Formula & Symmetry & Theory & avg. Bader charge (Gd) [e] & avg. Bader charge (Pt) [e] & avg. Bader charge (In) [e] \\
\hline
Gd3Pt2In3 & P-62m & r2SCAN & 1.53 & -1.67 & -0.42 \\